DFT results

At the r2SCAN+SOC level, zinc tantalum nitride (ZnTaN₂) (space group No. 141) (remark: doubtful: it includes the strain energy of another functional's geometry) shows a formation enthalpy of -0.62 eV/atom.

At the RPA@r2SCAN level, ordered K₀.₅Li₁.₅O (space group No. 224) shows a formation enthalpy of -1.36 eV/atom.

At the r²SCAN level, α2-Ti₃Ga shows a formation enthalpy of -0.36 eV/atom.

According to rSCAN, the Sc-Zr compound Sc₃Zr (space group No. 123) has a formation enthalpy of 0.04 eV/atom.